When Sr2ZrO4 (Pbam, no. 55) is calculated with r²SCAN, the calculated density is 5.23 g/cc, the formation energy ΔE_cp relative to the most competing phases is 29 meV/atom and the cohesive energy per atom is 6.32 eV/atom.
When Sr2Ir (Fm-3m, no. 225) is calculated with r²SCAN, the calculated density is 6.51 g/cc, the formation energy ΔE_cp relative to the most competing phases is 157 meV/atom, the cohesive energy per atom is 3.67 eV/atom and the density of states at the Fermi level is 1.02 per eV per atom.